DFT (r2SCAN) predicts that an O atom (bonded to 1 In and 2 Zn; 3.64 Å from the defect) at an O vacancy holding one H (charge -1; as H on metal; the missing O was bonded to 2 Ga and 2 Zn; nearest metals Zn at 2.0 Å, Ga at 2.0 Å, Zn at 2.0 Å, Ga at 2.4 Å and Zn at 3.3 Å) in amorphous InGaZnO4 (remark: not checked against measurements; a learned potential made the glass; metals trap two of the electrons, and in HSE06 such forms are almost never as stable as charge +1; without the cell's charged background, about 0.2 eV higher per unit of positive charge; with the core hole its sign may differ) has an initial-state O 1s core-level shift (CLS) from the mean O binding energy in the defect-free film of -0.63 eV and an initial-state O 1s core-level binding energy shift relative to the same atom in the defect-free structure of -0.07 eV.